Calculated properties

B on Si's site next to Zn on Si's site in diamond cubic Si (Fd-3m) (charge -1, C3v symmetry) was studied in r2SCAN, where its average distance between the defect B and its 3 neighbouring Si atoms in a supercell of 64 lattice sites sampled at a single k-point equals 2.039 angstrom and its total spin moment m_spin equals 0 μ_B. HCl adsorbed on the (110) facet of Mo₅Si₃ with Si as the terminating layer was studied in rev-vdW-DF2 (remark: this method missed its lab check on binding energies), where its adsorption Gibbs free energy ΔG_ads(T, p) at T = 200 °C and p = 10 Pa, harmonic approximation equals 0.71 eV, its adsorption Gibbs free energy ΔG_ads(T, p) at T = 300 °C and p = 10 Pa, harmonic approximation equals 0.90 eV and its adsorption Gibbs free energy ΔG_ads(T, p) at T = 400 °C and p = 10 Pa, harmonic approximation equals 1.09 eV. crystalline GaAs (F-43m) containing 6.25 C_As impurities per hundred As sites (1.4×10²¹ cm⁻³) (periodic array of neutral dopants, at the undoped r2SCAN lattice, no spin-orbit coupling) was studied in r2SCAN (remark: not checked against measurements), where its conduction band energy at the L point with respect to the CBM in the pristine host equals 0.411 eV and its doping shift ΔEL − ΔEc of the CB valley at L relative to the band edge equals 0.188 eV. CH₂CHC* → CHCHC* + H* on the Si-terminated NiSi₂(111) surface was studied in harmonic transition-state theory on r²SCAN+rVV10//rev-vdW-DF2 (remark: the same calculation in rev-vdW-DF2 missed its lab check on barriers), where its log10 k_fwd (s⁻¹) at 200 °C equals -3.0, its log10 k_fwd (s⁻¹) at 300 °C equals -0.2, its log10 k_fwd (s⁻¹) at 400 °C equals 1.8 and its log10 kb (s⁻¹ per site, unit coverages) at 300 °C equals 0.4. Within r2SCAN, O on S's site next to P on S's site in 2H-MoS2 (P63/mmc) (2H polytype, at the measured lattice, charge -1, atom: O with 3 Mo at 2.06 Å, part of the defect) is found to have a ground-state Bader charge of O of -1.04 e. Within CCSD(T)//PBE0-D3(BJ), the gas-phase reaction AlH2(CF3) → AlH(CF3) + H (remark: not checked against measurements) is found to have a bond dissociation enthalpy at 298 K of 354.9 kJ mol⁻¹. Ti(N(CH₃)₂)2Cl₂* + AlH(CH₃)₂* → Ti(N(CH₃)₂)2Cl* + AlH(CH₃)₂Cl* on the Al-terminated γ-TiAl(110) surface was studied in RPBE//rev-vdW-DF2 (remark: this method puts whole depositions too far uphill; a bond is so stretched that an adsorbate may be little more than its pieces), where its energy of reaction with all species adsorbed separately equals -0.04 eV. Within ωB97M-V//ωB97X-D3(BJ), gaseous RuCl(NH2) (name: amidochlororuthenium) is found to have a ground-state spin multiplicity (2S + 1) of 5. A beryllium-for-boron substitution in zinc-blende boron phosphide (charge -1) was studied in HSE06, where its direction-independent on-site spring constant k of beryllium equals 16.9 eV/Å². Within HSE06 ΔSCF on r²SCAN geometries, the hydrogen–fluorine complex (Hᵢ–Fᵢ) in bixbyite indium sesquioxide (charge 0, atom: F with 3 In at 2.14 to 2.43 Å and 5 O at 2.45 to 2.72 Å, part of the defect) (remark: such values missed their lab check, which had only other elements) is found to have a F 1s binding energy minus that of fluorine substituting for oxygen in charge state +1 of -1.65 eV. Within HSE06, the silicon–boron complex (Si_C–B_C) in diamond (carbon) (in its lowest form at each charge) is found to have a V_rel (q = 0) of 10.2 Å3, a strain derivative of the formation energy in charge state 0 under tensile biaxial strain in the (001) plane of -529 meV/%, a strain sensitivity of the defect formation energy under [110] uniaxial tensile stress, signed minimum over orientations (q = 0) of -300 meV/% and a dE_f/dε for uniaxial stress ∥ [110] (ε > 0 in tension, q = 0, max. over orientations) of -224 meV/%. Within B2GP-PLYP-D3(BJ)//ωB97X-D3(BJ), gaseous PH2(OSiMe3) (name: (trimethylsiloxy)phosphine) (remark: not checked against measurements) is found to have an IE_v of 9.35 eV and an adiabatic ionisation energy of 8.22 eV. Within PBE0-D3(BJ)//ωB97X-D3(BJ), gaseous AsH2(SH) (name: (sulfanyl)arsine) (remark: not checked against measurements) is found to have an IE_v of 9.60 eV, an adiabatic ionisation energy of 9.02 eV, an electron affinity E(optimized neutral) − E(optimized anion) of 0.35 eV and a negative-ion vertical detachment energy of 1.48 eV. the transition state for the gas-phase ligand-exchange reaction SiCl(CH₃)₃ + BH₃ → SiHCl(CH₃)₂ + BH₂CH₃ (singlet path) was studied in ωB97X-D3(BJ), where its breaking Si–C bond length equals 2.39 angstrom, its Si–C Mayer BO (bond being broken) equals 0.32, its breaking B–H bond length equals 1.25 angstrom, its B–H Mayer BO (bond being broken) equals 0.47, its r(Si–H) for the bond being formed equals 1.66 angstrom and its Mayer bond order of the forming Si-H bond equals 0.45. The reaction Al(HCOO)2* + F* + HCOOH(g) → Al(HCOO)3* + HF(g) at a top Al atom (originally bonded to 4 F and 2 O) on amorphous AlOF (in a rebuilt form of the surface, 1.39 nm² cell) was studied in RPBE//r²SCAN+rVV10 (remark: not checked against measurements; a state may be metastable; one site of one small amorphous model), where its ΔE of ligand uptake equals 1.25 eV. Within HSE06 on r²SCAN geometries, an O atom (bonded to 2 In, 1 Ga and 1 Zn; 3.24 Å from the defect) at interstitial H (charge -1; as a hydroxyl; nearest metals Zn at 2.5 Å, Zn at 2.5 Å, In at 2.6 Å, Ga at 2.7 Å and Ga at 2.9 Å) in low-density a-InGaZnO₄ (ρ = 5.53 g/cm³) (remark: such values missed their lab check; a learned potential made the glass; metals trap two of the electrons, and in HSE06 such forms are almost never as stable as charge +1) is found to have an electric quadrupole coupling constant C_Q of the O-17 nucleus of 2.93 MHz. Within ωB97M-V//ωB97X-D3(BJ), gaseous TeO2 (name: tellurium dioxide) (remark: not checked against measurements) is found to have an IE_v of 11.02 eV, an adiabatic ionisation energy of 10.71 eV, an EA_v of 2.12 eV and a negative-ion vertical detachment energy of 2.41 eV. Within r²SCAN ΔSCF on HSE06 geometries, a Si atom (bonded to 2 O at 1.64 Å and 2 Si at 2.34 Å; 1.5 Å into the Si from the interface) in a stack of (110)Si/SiO₂ structure (model no. 2) (remark: atoms' shifts narrowly missed their lab check; one small model of the interface; the frozen core made Si's shifts 12% too large in test molecules) is found to have a ΔEB(Si 2p) referenced to the average line position inside the silicon of 1.74 eV. Within r²SCAN+rVV10, a single Cu adatom on Mo(110) with Si in a quarter of its top layer (remark: the added element's arrangement is assumed) is found to have a nearest-neighbour distance to Si at the preferred adsorption site of 2.28 angstrom, a height above the topmost atom of the clean surface at the most stable adsorption site of 1.60 angstrom, a Bader partial charge at the energetically preferred site of -0.32 e and a magnitude of the Hirshfeld atomic spin population N↑ − N↓ of the adatom at the minimum-energy site of 0.00 μ_B. A surface O atom (bonded to Hf, and to Hf of the adsorbate; accepting an H bond from O; level with the adsorbate-free surface's top heavy atom) beside the adsorbed product of the step O-H* + Hf(NEt2)4 → O-Hf(NEt2)3* + HNEt2 on hydroxylated m-HfO₂(-111) with terminal and bridging OH coverages of 2.3 and 2.3 nm⁻² (coverage 0.76 per nm²) was studied in r²SCAN on r²SCAN+rVV10 geometries (remark: the product may have lower forms), where its ground-state Bader charge of O equals -1.25 e and its q_Bader(O) with the core hole (hole charge included) equals -0.76 e. A palladium-for-silicon substitution in zinc-blende SiGe (an ordered alloy, net spin 0 μB at charge 0 and 1 μB at charge -1) was studied in HSE06 (remark: the same atoms are lower as another defect; the spin is unsure), where its charge-state transition level (0/-) referenced to the VBM equals 0.72 eV and its charge-state transition level (0/-) under the CBM equals 0.37 eV. Within r²SCAN+rVV10, CF₂ on W(110) precovered with 0.5 ML O in threefold hollow sites, (2×1) cell (coverage 0.88 per nm², intact) (remark: at best metastable, as a reacted form is lower in r2SCAN+rVV10) is found to have a net Bader charge of the adsorbate of -0.82 e and a ΔΦ of 0.31 eV. gaseous SiCl2BrI (name: bromodichloroiodosilane) was studied in ωB97X-D3(BJ), where its ZPVE equals 0.169 eV, its harmonic frequency of the softest vibrational mode equals 94 cm^-1 and its largest harmonic wavenumber equals 622 cm^-1. La:Hf₀.₅Zr₀.₅O₂ in the antipolar Pbca phase, 6.25 cation% La, with compensating V_O on 1.56% of O sites (clamped to the polar phase's (001) plane at +1% biaxial strain, in its own lowest orientation, one quasi-random Hf15Zr15La2O63 cell) was studied in r2SCAN (remark: not checked against measurements), where its smallest pseudocubic lattice constant equals 5.023 angstrom, its intermediate-length cell edge in the pseudocubic setting equals 5.128 angstrom and its longest pseudocubic lattice parameter equals 5.351 angstrom.